{"compound": "S2SeSr4Te", "space_group": "Pmmm, no. 47", "method": "r2SCAN", "remark": "without LO-TO splitting", "highest optical phonon frequency at Γ [cm⁻¹]": 218}